DFT results

r²SCAN+D4 gives 1T-hafnium ditelluride (0001) (space group P-3m1) a work function of 4.87 eV. r2SCAN meta-GGA predicts that GaCoW2 (001) (space group P4/nmm) has a work function of 4.55 eV. r²SCAN+rVV10 gives PtFe3 (210) (space group Pm-3n) a work function of 4.58 eV. r2SCAN meta-GGA predicts that AlPt8 (301) (space group I4/mmm) has a work function of 5.50 eV. r2SCAN meta-GGA predicts that Bi2CuNi (02-21) (space group P-3m1) (no spin) has a work function of 4.24 eV. r2SCAN meta-GGA gives ZnCu4MgSc4 (120) (space group P4/m) a work function of 3.64 eV. r2SCAN meta-GGA gives the (210) surface of NiPt2 (space group Pnma) a work function of 5.23 eV. r2SCAN meta-GGA predicts that RhY4Se3 (100) (space group Cmcm) has a work function of 3.41 eV.